Simulation summary

Task: estimate the HSE12s result for Mg3S2Se(100) surface (space group Immm) (3.7 Å film).
Answer: calculated smallest direct gap 3.016 eV

Task: estimate the DFT (r2SCAN) result for AlBiO6Sr2 (space group I4/m).
Answer: electron effective mass 0.38 electron masses

Task: estimate the r2SCAN+D3(BJ)-ATM result for O2PdRb2 (space group Immm).
Answer: volume 17.6 Å³ per atom

Q: What does BLYP give for Te substituting for I in Li3ClI2 (space group Imm2) (1 in 10)?
A: The net spin moment of the cell is 1 μB and the largest spin moment on one atom is 0.391 μB.

Q: What does DFT (LDA) give for a 2D sheet of S8Sn2TiV (space group P2/m) (2 layers)?
A: The density of states within about 0.2 eV of the Fermi level is 0.317 states/eV per atom, the spin polarisation near the Fermi level is 60.02 % and the largest spin moment on one atom is 0.722 μB.

Task: estimate the DFT (PBEsol) result for MoPt4 (space group I4/m).
Answer: bulk modulus 298 GPa

Task: estimate the HSE06+D3 result for a sheet of CaZnAsCl (space group R-3m) (1 layer).
Answer: calculated smallest direct gap 1.830 eV and hole mass (harmonic mean over directions) 0.225 m_e

Q: What does r2SCAN+SOC give for Ta8Rh (space group I4/mmm)?
A: The density of states within about 0.2 eV of the Fermi level is 0.864 states/eV per atom.